Computed values

We ran harmonic transition-state theory on optB88-vdW//rev-vdW-DF2 on the decomposition of surface-bound CH3C(CH2)CH3 to surface-bound CH3C(CH)CH3 and hydrogen adatom on Mo(110) (remark: the same calculation in rev-vdW-DF2 missed its lab check on barriers) and found that its log10 k_fwd (s⁻¹) at 200 °C is 8.7, its log10 k_fwd (s⁻¹) at 300 °C is 9.5, its log10 k_fwd (s⁻¹) at 400 °C is 10.1, its log10 kb (s⁻¹ per site, unit coverages) at 300 °C is 5.3 and its log10 of the reactive sticking coefficient at 300 °C is 0.0.
We ran harmonic transition-state theory on RPBE//rev-vdW-DF2 on the reaction NH3* → NH2* + H* on Ru(0001) precovered with 1.3 chd per nm² (1.59 nm² cell, chd: 1,3-cyclohexadiene) (remark: the search may have missed a lower arrangement of the layer) and found that its log10 k_fwd (s⁻¹) at 200 °C is 1.0, its log10 k_fwd (s⁻¹) at 300 °C is 3.1, its log10 k_fwd (s⁻¹) at 400 °C is 4.6 and its log10 kb (s⁻¹ per site, unit coverages) at 300 °C is 2.4.
We ran harmonic transition-state theory on optB88-vdW//rev-vdW-DF2 on the elementary step HF(ads) + O(ads) → OH(ads) + F(ads) on Cu(111) (remark: the same calculation in rev-vdW-DF2 missed its lab check on barriers; a lower minimum lies just before the saddle) and found that its log10 k_fwd (s⁻¹ per site, unit coverages) at 200 °C is 13.0, its log10 k_fwd (s⁻¹ per site, unit coverages) at 300 °C is 13.1 and its log10 k_fwd (s⁻¹ per site, unit coverages) at 400 °C is 13.0.
We ran harmonic transition-state theory on r²SCAN+rVV10//rev-vdW-DF2 on the reaction cyclo[CCHCHCHCH]* → cyclo[CCCHCHCH]* + H* on Si-terminated C49-TiSi2(021) (axes a < c < b) (remark: the same calculation in rev-vdW-DF2 missed its lab check on barriers) and found that its log10 k_fwd (s⁻¹) at 200 °C is 11.0, its log10 k_fwd (s⁻¹) at 300 °C is 11.4, its log10 k_fwd (s⁻¹) at 400 °C is 11.7 and its log10 kb (s⁻¹ per site, unit coverages) at 300 °C is 7.3.
When the decomposition of surface-bound SiHF2 to surface-bound SiHF and fluorine adatom on Rh(211) is calculated with harmonic transition-state theory on rev-vdW-DF2 (remark: this method missed its lab check on barriers; only an estimate, as no saddle converged; further bonds break past the saddle), the log10 k_fwd (s⁻¹) at 200 °C is 5.3, the log10 k_fwd (s⁻¹) at 300 °C is 6.6, the log10 k_fwd (s⁻¹) at 400 °C is 7.5 and the log10 kb (s⁻¹ per site, unit coverages) at 300 °C is 6.1.
We ran harmonic transition-state theory on optB88-vdW//rev-vdW-DF2 on the reaction AlH(Me-amd)* → Al(Me-amd)* + H* on Al-terminated θ-CuAl2(001) (Me-amd: N,N'-dimethylacetamidinate) (remark: the same calculation in rev-vdW-DF2 missed its lab check on barriers) and found that its log10 k_fwd (s⁻¹) at 200 °C is 5.8, its log10 k_fwd (s⁻¹) at 300 °C is 7.3, its log10 k_fwd (s⁻¹) at 400 °C is 8.4 and its log10 kb (s⁻¹ per site, unit coverages) at 300 °C is 9.5.
When the Langmuir–Hinshelwood step MoO(OH)Cl2* + H* → MoOCl2* + H2O* on the Si-terminated (10-11) plane of hexagonal-phase MoSi2 is calculated with harmonic transition-state theory on optB88-vdW//rev-vdW-DF2 (remark: the same calculation in rev-vdW-DF2 missed its lab check on barriers), the log10 k_fwd (s⁻¹ per site, unit coverages) at 200 °C is -4.4, the log10 k_fwd (s⁻¹ per site, unit coverages) at 300 °C is -1.3, the log10 k_fwd (s⁻¹ per site, unit coverages) at 400 °C is 0.8 and the log10 kb (s⁻¹ per site, unit coverages) at 300 °C is 2.2.
We ran harmonic transition-state theory on RPBE//rev-vdW-DF2 on bond cleavage in MoO(OH)Cl2* yielding MoO(OH)Cl* and Cl* on the Mo/N-terminated (001) facet of β-phase Mo2N and found that its log10 k_fwd (s⁻¹) at 200 °C is 7.5, its log10 k_fwd (s⁻¹) at 300 °C is 8.5, its log10 k_fwd (s⁻¹) at 400 °C is 9.2 and its log10 kb (s⁻¹ per site, unit coverages) at 300 °C is 9.0.